Task: estimate the HSE result for Rh substituting for Sn in Au5Sn (space group R32) (1 in 4) (remark: doubtful).
Answer: substitution energy 0.94 eV

Q: What does r²SCAN give for Cu incorporated on the Rh sublattice in Zr6RhSn (space group #200) (site fraction 1/4)?
A: The substitution energy is 1.23 eV.

Q: What does LDA give for P incorporated on the O sublattice (site 1 of 4) in Sr2GeO4 (space group #14) (site fraction 1/16) (remark: doubtful: it includes the strain energy of another functional's geometry)?
A: The substitution energy is 6.34 eV.

Q: What does r2SCAN+rVV10 give for Ga substituting for Ni in Ti2Pt2NiCuAl2 (space group P-4m2) (1 in 4)?
A: The substitution energy is 0.59 eV.

Q: What does GGA-PBEsol give for La incorporated on the Nb sublattice in C15 NbCo2 (site fraction 1/8)?
A: The substitution energy is 1.42 eV.

Task: estimate the HSE result for Ta incorporated on the Sc sublattice (next to 4 In and 8 Sc) in ordered Sc3In0.5Ga0.5 (space group #123) (site fraction 1/24).
Answer: substitution energy 0.87 eV

Task: estimate the HSE result for Cd incorporated on the Au sublattice in Nb2AuC (space group #166) (site fraction 1/7).
Answer: substitution energy 0.30 eV

Task: estimate the r²SCAN result for Au incorporated on the Cu sublattice in La3Cu4Al4 (space group #121) (site fraction 1/12).
Answer: substitution energy -1.12 eV

Task: estimate the GGA-PBEsol result for Si incorporated on the Ga sublattice (10-fold site) in ScFeGa3 (space group #221) (site fraction 1/18).
Answer: substitution energy -0.34 eV

Task: estimate the r²SCAN result for C incorporated on the As sublattice (site 3 of 3) in Ga2AlAs3 (space group #9) (site fraction 1/24).
Answer: substitution energy 2.63 eV

Task: estimate the PET-OMat-S (machine-learned potential) result for Zr incorporated on the Mo sublattice (6-fold site) in Mo5Si3 (space group #15) (site fraction 1/20).
Answer: substitution energy 0.29 eV

Task: estimate the optB88-vdW result for Rh substituting for Ir in L12 TaIr3 (space group Pm-3m) (1 in 24) (remark: doubtful: it includes the strain energy of another functional's geometry).
Answer: substitution energy 0.08 eV

Q: What does GGA-PBEsol give for Zn incorporated on the Al sublattice (next to 3 As and 1 Sb) in In5Al2As4Sb3 (space group #8) (site fraction 1/6)?
A: The substitution energy is 0.47 eV.

Q: What does HSE give for Br incorporated on the Se sublattice (site 3 of 3) in Mg2Zn4S3Se3 (space group #6) (site fraction 1/6) (remark: doubtful: it includes the strain energy of another functional's geometry)?
A: The substitution energy is 1.93 eV.

Task: estimate the MACE-MPA-0 (machine-learned potential) result for Co incorporated on the Cr sublattice (next to 8 Cr) in V3Cr5 (space group #229) (site fraction 1/20).
Answer: substitution energy 0.57 eV

Task: estimate the HSE result for Se incorporated on the S sublattice (site 3 of 4) in LiMoS2 (space group #2) (site fraction 1/24) (remark: doubtful: the cell isn't fully relaxed).
Answer: substitution energy 0.48 eV

Q: What does MACE-MPA-0 (machine-learned potential) give for In incorporated on the Mo sublattice in Chevrel-phase Mo3S4 (site fraction 1/12)?
A: The substitution energy is 1.78 eV.

Task: estimate the PET-OMat-S (machine-learned potential) result for Bi incorporated on the In sublattice in wurtzite InN (site fraction 1/18).
Answer: substitution energy 1.88 eV

Task: estimate the r2SCAN+SOC result for P incorporated on the N sublattice (next to 1 Al, 4 Sc and 1 Y) in YSc2AlN4 (space group #65) (site fraction 1/16).
Answer: substitution energy 3.30 eV

Q: What does GGA-PBEsol give for Ge substituting for Al (next to 2 As and 2 P) in Al3PAs2 (space group I-4m2) (1 in 15)?
A: The substitution energy is 1.80 eV.

Q: What does r²SCAN give for Al incorporated on the Ga sublattice in Ca2Pt2Ga (space group #2) (site fraction 1/6)?
A: The substitution energy is -0.18 eV.

Q: What does GGA-PBEsol give for Ba incorporated on the Sr sublattice (9-fold site) in orthorhombic SrGe2 (site fraction 1/8)?
A: The substitution energy is 0.07 eV.

Q: What does GGA-PBEsol give for Mg incorporated on the In sublattice (site 2 of 2) in NaScIn2Cl6 (space group #146) (site fraction 1/8)?
A: The substitution energy is -0.48 eV.

Task: estimate the MACE-MPA-0 (machine-learned potential) result for As incorporated on the W sublattice in 2H-WTe2 (space group #194) (site fraction 1/8) (remark: doubtful: it includes the strain energy of another functional's geometry).
Answer: substitution energy 1.81 eV